Simulation summary

r²SCAN predicts that a (110) slab of SrH$_4$N$_2$ (I4$_1$/amd, No. 141) (slab thickness = 7.7 Å) has an ionization potential of 4.49 eV. MS-PBEl gives a slab cut parallel to the (10$\bar{1}$0) plane of LaLi$_3$As$_2$ (≈11 Å thick, Li → Cu substitution at the outermost Li sites) an ionization potential of 4.76 eV.